## (010) orthorhombic AlOF surface (Pnma)
r2SCAN results
ionization energy: 7.9 eV

## (110) chalcopyrite CdSiAs2 surface
r2SCAN+rVV10 results
ionization energy: 5.5 eV

## (01-12) NASICON-type AgHf2(PO4)3 surface
r2SCAN results
ionization energy: 7.1 eV

## (11-2) monoclinic La2Ti2SiO9 surface (C2/m)
r2SCAN results
ionization energy: 6.4 eV

## (10-17) rhombohedral Y4Mg3O9 surface (R32)
r2SCAN results
ionization energy: 5.5 eV

## (100) pyrite-type SiN2 surface
r2SCAN results
ionization energy: 6.1 eV